Simulation summary

At the DFT (r2SCAN) level, tetragonal Zr2Sc13N16 [I4/mmm] shows a ΔHf of -2.02 eV/atom.

At the DFT (r2SCAN) level, orthorhombic AlFe2Sc6 [Immm] shows a ΔHf of -0.13 eV/atom.

At the DFT (r2SCAN) level, monoclinic Pd3AsS5 [P21/c] shows a ΔHf of -0.32 eV/atom.

According to DFT (r2SCAN), NaTaPd6 [Pmmn] has a ΔHf of -0.27 eV/atom.

According to DFT (r2SCAN), orthorhombic Au8Pt7Ba3 [Cmmm] has a ΔHf of -0.57 eV/atom.

At the DFT (r2SCAN) level, orthorhombic AlBeCu7Pt16Lu7 [Imm2] shows a ΔHf of -0.89 eV/atom.

At the r2SCAN+rVV10 level, monoclinic SnFe2Se5 [P21/c] shows a ΔHf of -0.32 eV/atom.

At the r2SCAN+rVV10 level, monoclinic Ti6BiPb17O36 [Cm] shows a ΔHf of -1.77 eV/atom.

According to DFT (r2SCAN), Co3Si [P63/mmc] has a ΔHf of -0.14 eV/atom.

According to r2SCAN+rVV10, rhombohedral Ca2Ba6As2Te5 [R-3m] has a ΔHf of -1.88 eV/atom.

According to r2SCAN+U, monoclinic Al2Ni9O12 [C2/m] has a ΔHf of -1.66 eV/atom.

At the HSE06+D3 level, orthorhombic GaLiNaCsAs2 [Pbcm] shows a ΔHf of -0.68 eV/atom.

According to DFT (r2SCAN), Ca5Ag2Sn4 [Pbam] has a ΔHf of -0.60 eV/atom.

According to DFT (r2SCAN), tetragonal MnMo2Si2 [P4/mbm] has a ΔHf of -0.38 eV/atom.

According to hybrid DFT (HSE06), Mg2Zn5O7 [Cc] has a ΔHf of -1.88 eV/atom.

At the DFT (r2SCAN) level, hexagonal InZr2 [P63/mmc] shows a ΔHf of -0.34 eV/atom.